[HSE06] near-interface regular Zr–O bond, a-ZrO2 on a-Al2O3, 1.3 Å into the amorphous ZrO2 from interface 1, total charge 0, reaction: Zr-O + H2 → Zr-H + H-O (remark: one path at one site in one model; an end point may not be fully relaxed; the path dips below its end; not checked against measurements): energy of the reaction-path end point relative to the neutral site and H2 at infinite separation = 0.73 eV
[HISS] defect-free Hf-O bonding site near the interface of an a-HfO2 film on a-SiO2 (model 2), 0.9 Å into the amorphous HfO2 from interface 1, total charge 0, reaction: among the atoms of Hf-O + H2, a step that breaks Hf-O and H-H and forms Hf-O, Hf-H, Hf-O and O-H (remark: one path at one site in one model; may include a change elsewhere in the stack; the end differs between HSE06 and r2SCAN; not checked against measurements): energy of the reaction-path end point relative to the neutral site and H2 at infinite separation = 1.24 eV